DFT results

When MoCr2C (Cmcm, #63) (-0.75% [100] uniaxial strain) is calculated with PET-OMat-S (machine-learned potential), the average volume per atom is 10.6 Å³ per atom. When Na2ScCrO4 (P2/m) is calculated with HSE, the magnetization M is 0.38 μB per atom. We ran HSE on LiNbO3-type ZnSnO3 (R3c) and found that its ΔE_f is -1.62 eV per atom. We ran LDA on VCrMnGe (F-43m, #216) and found that its magnetization M is 0.15 μB per atom. When CdZn3Se3Te (Ima2) is calculated with r²SCAN, the m_e* is 0.11 m₀. We ran PET-MAD-S 1.6 (machine-learned potential) on AgInAl5 (P4/mmm) (remark: without LO-TO splitting) and found that its highest phonon wavenumber at q = 0 (without LO–TO splitting) is 296 cm^-1. We ran r²SCAN on TiV2W (Immm) (-3% biaxial strain in the (100) plane) and found that its a is 3.194 Å, its b lattice parameter is 4.294 Å, its cell parameter along the c axis is 8.373 Å, its ρ is 9.648 g/cm^3, its avg. NN distance r_NN is 2.591 Å and its minimum distance from Ti to its nearest neighbors is 2.676 Å. We ran SCAN0 on SrPbGe2O6 (Fm-3m, #225) (+0.75% [111] uniaxial strain) and found that its calculated electronic band gap is 2.31 eV. When Ti2MnPt2CuIn2 (P-4m2, #115) (lattice parameters set to Ti2MnPt2CuAl2 values) is calculated with r²SCAN, the density of states N(E) averaged over approximately E_F ± 0.2 eV is 0.297 states/eV per atom, the Voigt–Reuss–Hill shear modulus is 83.11 GPa, the E_Hill is 227.0 GPa, the elastic stiffness coefficient c11 is 432.9 GPa, the elastic stiffness coefficient c12 is 148.9 GPa and the elastic stiffness coefficient c13 is 260.3 GPa. We ran MACE-MPA-0 (machine-learned potential) on ZnCoCr3AlSe8 (R3m) (remark: not the ground state) and found that its minimum optical phonon frequency ω_min at the Γ point (imaginary modes negative) is 80.38 cm^-1. We ran MS-B86bl on Mo4AgGeC2 (P-6m2) and found that its ΔE_f is 0.05 eV per atom. We ran r²SCAN on Zr4Ti4CuAg3 (Cm, #8) (biaxially strained by +3% in the (010) plane, cell otherwise fixed) and found that its avg. NN distance r_NN is 2.854 Å, its minimum distance from Zr to its nearest neighbors is 2.972 Å and its longest Zr bond length in the first coordination shell is 3.195 Å.